Computed values

Q: What does a learned potential, on slabs that it relaxed and DFT didn't give for TiBH (R3̄m)?
A: The mean surface energy of the equilibrium shape, from slabs that a learned potential relaxed and DFT didn't is 2.15 J/m², the share of the equilibrium shape on its main form of face, from slabs that a learned potential relaxed and DFT didn't is 43 %, the flatness of the equilibrium shape, from slabs that a learned potential relaxed and DFT didn't is 2.07, the elongation of the equilibrium shape, from slabs that a learned potential relaxed and DFT didn't is 1 and the sphericity of the equilibrium shape, from slabs that a learned potential relaxed and DFT didn't is 0.84.